{"formula": "HfO2 (polar orthorhombic, No. 29) doped with Y and Nb on 6.25% and 6.25% of the cation sites respectively", "case": "no applied stress, random alloy modelled by one Hf28Y2Nb2O64 SQS, single-domain, axis convention: 1 the longest axis, 3 parallel to P on the fluorite-referenced branch", "xc": "HSE06 hybrid DFT", "remark": "not checked against measurements", "stress-form piezoelectric constant (e33) [C m⁻²]": -1.34, "stress-form piezoelectric constant (e31) [C m⁻²]": -2.10, "stress-form piezoelectric constant (e32) [C m⁻²]": -1.50, "stress-form piezoelectric constant (e15) [C m⁻²]": -0.33, "stress-form piezoelectric constant (e24) [C m⁻²]": 0.60}
{"formula": "wurtzite AlN with Be on 2.08% of the cation sites and O on 2.08% of the anion sites", "case": "fully relaxed, single Al47BeN47O SQS, single domain", "xc": "r2SCAN+rVV10", "remark": "not checked against measurements", "stress-form piezoelectric constant (e33) [C m⁻²]": 1.52, "stress-form piezoelectric constant (e31) [C m⁻²]": -0.57, "stress-form piezoelectric constant (e15) [C m⁻²]": -0.30, "piezoelectric modulus e31,f of a laterally clamped film [C m⁻²]": -0.99}
{"formula": "wurtzite-phase Ga0.75Sc0.25N in which 2.08% vacancies on the cation sublattice are compensated by 2.08% vacancies on the nitrogen sublattice", "case": "fully relaxed, single Ga35Sc12N47 SQS, single domain", "xc": "r2SCAN+rVV10", "remark": "not checked against measurements", "stress-form piezoelectric constant (e33) [C m⁻²]": 1.40, "stress-form piezoelectric constant (e31) [C m⁻²]": -0.40, "stress-form piezoelectric constant (e15) [C m⁻²]": -0.26, "piezoelectric modulus e31,f of a laterally clamped film [C m⁻²]": -0.97}
{"formula": "polar o-ZrO2 with 3.12% of the cations replaced by Be and 1.56% of the O sites left vacant as compensation", "case": "(111)-oriented film, ε = -2% (biaxial), one Zr31BeO63 special quasirandom structure, monodomain, x1 along the long cell axis, x3 along P referenced to fluorite", "xc": "GGA-PBEsol", "remark": "not checked against measurements", "stress-form piezoelectric constant (e33) [C m⁻²]": -2.33, "stress-form piezoelectric constant (e31) [C m⁻²]": -1.13, "stress-form piezoelectric constant (e32) [C m⁻²]": -1.87, "stress-form piezoelectric constant (e15) [C m⁻²]": -0.10, "stress-form piezoelectric constant (e24) [C m⁻²]": 0.72}
{"formula": "polar orthorhombic (Pca21) HfO2 with Al on 3.12% of the cation sites and Nb on 3.12% of the cation sites", "case": "stress-free, one quasi-random Hf30AlNbO64 cell, single domain, axis 1 the long one and 3 along the polarization as counted from fluorite", "xc": "HSE06 hybrid DFT", "remark": "not checked against measurements", "stress-form piezoelectric constant (e33) [C m⁻²]": -1.45, "stress-form piezoelectric constant (e31) [C m⁻²]": -2.43, "stress-form piezoelectric constant (e32) [C m⁻²]": -1.58, "stress-form piezoelectric constant (e15) [C m⁻²]": -0.43, "stress-form piezoelectric constant (e24) [C m⁻²]": 0.58}
{"formula": "polar o-HfO2 with 12.5% of the cations replaced by La and 3.12% of the O sites left vacant as compensation", "case": "(111)-oriented film, ε = 0% (biaxial), one Hf28La4O62 special quasirandom structure, monodomain, x1 along the long cell axis, x3 along P referenced to fluorite", "xc": "r2SCAN+rVV10", "remark": "not checked against measurements", "stress-form piezoelectric constant (e33) [C m⁻²]": -0.32, "stress-form piezoelectric constant (e31) [C m⁻²]": -0.78, "stress-form piezoelectric constant (e32) [C m⁻²]": -1.01, "stress-form piezoelectric constant (e15) [C m⁻²]": 0.00, "stress-form piezoelectric constant (e24) [C m⁻²]": 0.59}
{"formula": "wurtzite Al0.67Sc0.33N alloyed with La at 8.33% of the cation sites", "case": "(0001)-oriented film at +1% biaxial strain, single Al28Sc16La4N48 special quasirandom structure, monodomain", "xc": "DFT-LDA", "remark": "not checked against measurements", "stress-form piezoelectric constant (e33) [C m⁻²]": 2.92, "stress-form piezoelectric constant (e31) [C m⁻²]": -0.69, "stress-form piezoelectric constant (e15) [C m⁻²]": -0.39, "piezoelectric modulus e31,f of a laterally clamped film [C m⁻²]": -2.72}
{"formula": "polar o-Hf0.5Zr0.5O2 with 6.25% of the cations replaced by Y and 1.56% of the O sites left vacant as compensation", "case": "(001)-oriented film, ε = +2% (biaxial), one Hf15Zr15Y2O63 special quasirandom structure, monodomain, x1 along the long cell axis, x3 along P referenced to fluorite", "xc": "GGA-PBEsol", "remark": "not checked against measurements", "stress-form piezoelectric constant (e33) [C m⁻²]": -1.90, "stress-form piezoelectric constant (e31) [C m⁻²]": -2.53, "stress-form piezoelectric constant (e32) [C m⁻²]": -1.79, "stress-form piezoelectric constant (e15) [C m⁻²]": -0.51, "stress-form piezoelectric constant (e24) [C m⁻²]": 0.50}
{"formula": "wurtzite Al0.83Sc0.17N alloyed with Ga at 8.33% of the cation sites", "case": "fully relaxed, single Al36Sc8Ga4N48 SQS, single domain", "xc": "r2SCAN meta-GGA", "remark": "not checked against measurements", "stress-form piezoelectric constant (e33) [C m⁻²]": 1.80, "stress-form piezoelectric constant (e31) [C m⁻²]": -0.64, "stress-form piezoelectric constant (e15) [C m⁻²]": -0.28, "piezoelectric modulus e31,f of a laterally clamped film [C m⁻²]": -1.38}
{"formula": "O-doped wurtzite Al0.83Sc0.17N with O on 6.25% of anion sites and charge-compensating vacancies on 2.08% of cation sites", "case": "fully relaxed, single Al39Sc8N45O3 SQS, single domain", "xc": "r2SCAN meta-GGA", "remark": "not checked against measurements", "stress-form piezoelectric constant (e33) [C m⁻²]": 2.19, "stress-form piezoelectric constant (e31) [C m⁻²]": -0.65, "stress-form piezoelectric constant (e15) [C m⁻²]": -0.26, "piezoelectric modulus e31,f of a laterally clamped film [C m⁻²]": -1.63}
{"formula": "Pca21-phase Hf0.5Zr0.5O2 with silicon on 3.12% of its cation sites and charge-uncompensated vacancies on 1.56% of its O sites", "case": "no applied stress, random alloy modelled by one Zr16Hf15SiO63 SQS, single-domain, axis convention: 1 the longest axis, 3 parallel to P on the fluorite-referenced branch", "xc": "GGA-PBEsol", "remark": "not checked against measurements", "stress-form piezoelectric constant (e33) [C m⁻²]": -1.16, "stress-form piezoelectric constant (e31) [C m⁻²]": -1.41, "stress-form piezoelectric constant (e32) [C m⁻²]": -1.51, "stress-form piezoelectric constant (e15) [C m⁻²]": -0.20, "stress-form piezoelectric constant (e24) [C m⁻²]": 0.73}
{"formula": "wurtzite AlN with Sc on 25% of the cation sites", "case": "(0001) film at +1% biaxial strain, one quasi-random Al36Sc12N48 cell, single domain", "xc": "GGA-PBEsol", "remark": "not checked against measurements", "stress-form piezoelectric constant (e33) [C m⁻²]": 2.72, "stress-form piezoelectric constant (e31) [C m⁻²]": -0.73, "stress-form piezoelectric constant (e15) [C m⁻²]": -0.21, "piezoelectric modulus e31,f of a laterally clamped film [C m⁻²]": -2.46}
{"formula": "wurtzite GaN co-doped with Ca (12.5% of cation sites) and Ti (12.5% of cation sites)", "case": "fully relaxed, single Ga36Ca6Ti6N48 SQS, single domain", "xc": "r2SCAN+rVV10", "remark": "not checked against measurements", "stress-form piezoelectric constant (e33) [C m⁻²]": 1.15, "stress-form piezoelectric constant (e31) [C m⁻²]": -0.38, "stress-form piezoelectric constant (e15) [C m⁻²]": -0.27, "piezoelectric modulus e31,f of a laterally clamped film [C m⁻²]": -0.84}
{"formula": "wurtzite Al0.83Sc0.17N alloyed with Lu at 16.7% of the cation sites", "case": "fully relaxed, single Al32Sc8Lu8N48 SQS, single domain", "xc": "GGA-PBEsol", "remark": "not checked against measurements", "stress-form piezoelectric constant (e33) [C m⁻²]": 2.40, "stress-form piezoelectric constant (e31) [C m⁻²]": -0.74, "stress-form piezoelectric constant (e15) [C m⁻²]": -0.29, "piezoelectric modulus e31,f of a laterally clamped film [C m⁻²]": -2.27}
{"formula": "Y,Ti-codoped polar orthorhombic (Pca2_1) Hf0.5Zr0.5O2 with Y on 6.25% and Ti on 3.12% of the cation sites and compensating vacancies on 1.56% of the O sites", "case": "no applied stress, random alloy modelled by one Zr15Hf14Y2TiO63 SQS, single-domain, axis convention: 1 the longest axis, 3 parallel to P on the fluorite-referenced branch", "xc": "DFT-LDA", "remark": "not checked against measurements", "stress-form piezoelectric constant (e33) [C m⁻²]": -1.32, "stress-form piezoelectric constant (e31) [C m⁻²]": -0.85, "stress-form piezoelectric constant (e32) [C m⁻²]": -1.30, "stress-form piezoelectric constant (e15) [C m⁻²]": -0.06, "stress-form piezoelectric constant (e24) [C m⁻²]": 0.80}
{"formula": "wurtzite Zn0.67Mg0.33O with Li on 4.17% of the cation sites and compensating vacancies on 2.08% of the O sites", "case": "stress-free, one quasi-random Zn30Mg16Li2O47 cell, single domain", "xc": "r2SCAN+rVV10", "remark": "not checked against measurements", "stress-form piezoelectric constant (e33) [C m⁻²]": 1.49, "stress-form piezoelectric constant (e31) [C m⁻²]": -0.63, "stress-form piezoelectric constant (e15) [C m⁻²]": -0.45, "piezoelectric modulus e31,f of a laterally clamped film [C m⁻²]": -1.49}